monoclinic HfO2, magnesium-on-hafnium substitution neighboring a tantalum-on-hafnium substitution, charge -2, spin 1/2, about C1 symmetry, nucleus: Hf with 7 O at 2.06 to 2.24 Å, 3.44 Å from the atom with the most spin by DD-PBE0 on HSE06 geometries (remark: hardly checked against measurements for such a metal; the isotropic part lacks core polarization) => Hf-177 isotropic HFCC 11.4 MHz, dipolar ¹⁷⁷Hf hyperfine coupling constant T (A∥ = a_iso + 2T) 0.37 MHz
HfZrO4 (Pc), Sr on Hf's site next to a vacancy of O, polar orthorhombic phase, Hf and Zr in alternate (001) planes, charge +1, spin 1/2, on the O site with 2 Hf and 1 Zr at a mean 2.11 Å, about C1 symmetry, nucleus: Hf with 7 O at 2.09 to 2.23 Å, 3.81 Å from the atom with the most spin by HSE06 (remark: this charge is never the stable one; the isotropic part lacks core polarization) => Hf-177 isotropic HFCC -10.8 MHz, dipolar ¹⁷⁷Hf hyperfine coupling constant T (A∥ = a_iso + 2T) 1.16 MHz